Simulation summary

nonpolar o-phase (Pbcn) ZrO2 (110) film with 4 layers of metal ions and vacuum on both sides, planes indexed using lattice constants 5.0, 5.6, 5.2 Å, after adsorption of 2 H2O on each face of the 39 Å² cell by one-shot HSE06 on r2SCAN+rVV10 orbitals and geometries (remark: this method missed its lab check; the Pbcn crystal isn't quite a minimum; it may have no barrier to the lower form; sensitive to the arrangement of H; only metastable; the k-mesh can miss a band edge) => ionization energy from the bulk VBM averaged over both surfaces 7.69 eV
free-standing (100) slab of polar orthorhombic (Pca21) HfO2 with 6 cation layers, c-axis polarization, NH-for-O substitution on both sides of the slab (1 per side, cell area 25 Å²) by r2SCAN+rVV10 (remark: the same calculation in HSE06 missed its lab check; sensitive to the arrangement of H; the k-mesh can miss a band edge) => ionization energy from the bulk VBM averaged over both surfaces 6.93 eV
a free-standing (-101) film of 8 cation layers cut from monoclinic (P21/c) Hf0.5Zr0.5O2, Hf and Zr in alternate planes, with 1 × (O replaced by 2 F) on each face per 35 Å² cell by HSE06 on r2SCAN+rVV10 geometries (remark: not checked against measurements; the k-mesh can miss a band edge) => average ionization potential of the two surfaces 9.48 eV, E_vac − E_CBM averaged over both faces 3.96 eV, theoretical Eg (counting any surface states) 5.53 eV